Ba2YMgSb3 (space group #194)
functional: HSE06
calculated E_gap: 0.48 eV